a single Cu adatom at a B-type step on Cu(111) with Si in every other edge site was studied in transition-state theory on PBEsol with r2SCAN+rVV10's prefactor (remark: the same calculation in r2SCAN+rVV10 missed its lab check on barriers; the added element's arrangement is assumed), where its rate per path of hopping along the step's foot (25 °C) equals 4300 s⁻¹, its rate per path of hopping along the step's foot (100 °C) equals 250000 s⁻¹, its rate per path of hopping along the step's foot (250 °C) equals 2.5e+07 s⁻¹ and its rate per path of hopping along the step's foot (400 °C) equals 3.3e+08 s⁻¹.
Within RPBE//r2SCAN+rVV10, the reaction N-H* + Hf(NMe2)4 → N-Hf(NMe2)3* + HNMe2 (Hf(NMe2)4 = tetrakis(dimethylamido)hafnium) on TiN(111) surface with 1 ML of NH at the lattice positions of the next N layer (0.93 nm² cell) (remark: r2SCAN+rVV10 missed its lab check on barriers; crowded by its periodic images) is found to have an activation barrier (from the adsorbed state) of 1.83 eV and a transition-state energy (relative to the separated reactants) of 2.65 eV.
Within transition-state theory on rev-vdW-DF2//r2SCAN+rVV10, the reaction Mo(NtBu)2(NMe2)2 → Mo(NtBu)(NMe2)2* + NtBu* (Mo(NtBu)2(NMe2)2 = bis(tert-butylimido)bis(dimethylamido)molybdenum) at a full inhibitor layer of bis(dimethylamino)dimethylsilane (bound by SiMe2(NMe2)2 → SiC6H17N2* + ½ H2; 2.0 per nm²) on bare Mo(110) (1.54 nm² cell, gas at 10 Pa) (remark: not checked against measurements; from a constrained structure, not a true saddle; its electronic state is in doubt; with estimated vibrations) is found to have a log10 of the rate constant of the reaction from the adsorbed state in s⁻¹ (250 °C) of -51.2.
Al substituting for Sc at the Σ3 (112)[1-10] symmetric tilt grain boundary in L12 Al3Sc (0.61 solute atoms per nm²) was studied in PBEsol + Landauer transport (remark: the same calculation in r2SCAN missed its lab check on pure metals' clean boundaries; may not be converged), where its specific resistance added to the clean boundary's equals 0.060 fΩ m², its specific resistance equals 1.79 fΩ m², its mean electron reflection probability equals 50.3 % and its Landauer conductance per area equals 0.2804 ×10¹⁵ S/m².
the gas-phase reaction SnH2(NMe2)2 → SnH2(NMe2) + NMe2 was studied in PBE0-D3(BJ) (remark: not checked against measurements), where its bond dissociation enthalpy at 298 K equals 224.9 kJ/mol and its reaction entropy at 298 K and 1 bar equals 193 J/(mol K).
Within DFT (r2SCAN), polar orthorhombic (Pca21) Hf0.5Zr0.5O2 with Mg on 6.25% of the cation sites and compensating vacancies on 3.12% of the O sites ((111) film at 0% biaxial strain, one quasi-random Hf15Zr15Mg2O62 cell, single domain, axis 1 the long one and 3 along the polarization as counted from fluorite) (remark: not checked against measurements) is found to have a piezoelectric constant d33,f of a clamped film (along its normal) of -0.93 pm/V.
Within r2SCAN+rVV10//rev-vdW-DF2, the reaction Al(CH3CH(CH2)CH3)2* + TiCpCl3* → Al(CH3CH(CH2)CH3)2Cl* + TiCpCl2* on Al-terminated γ-TiAl(110) (remark: the same calculation in rev-vdW-DF2 missed its lab check; the energy of spin polarization is rev-vdW-DF2's; only an estimate, as no saddle converged; the slab's lower magnetic state isn't used) is found to have an activation barrier from the separately adsorbed reactants of 0.52 eV.
A Ga atom (bonded to 4 O; 2.43 Å from the defect) at interstitial H (charge +1; as a hydroxyl; nearest metals Zn at 2.3 Å, Ga at 2.4 Å, Zn at 2.9 Å, Zn at 3.0 Å and In at 3.0 Å) in amorphous In-Ga-Zn-O (In:Ga:Zn = 2:1:1) was studied in DFT (r2SCAN) (remark: such values missed their lab check; a learned potential made the glass; the structure isn't a minimum in HSE06; the sign means little, as η is near 1), where its quadrupole coupling C_Q of ⁷¹Ga equals -10.1 MHz and its field-gradient asymmetry η equals 1.